Formula & Space group & System & Theory & Remark & Result \\
\hline
Ba2LiAuAs2 & P-6m2 & -2% biaxial strain parallel to (10-10) & HISS+SOC & - & volume per atom 26.2 Å³ per atom \\
Cu3AuZn4 & P4/mmm & - & WC & - & density of states within about 0.2 eV of the Fermi energy 0.253 states/eV per atom \\
CaHfN2 & I-42d & - & r²SCAN & doubtful: two programs disagree under PBEsol & cell length a 5.428 Å; length of lattice vector c 8.912 Å \\
PtCu & P4/nmm & - & HSE & - & calculated VBM–CBM gap 0.00 eV \\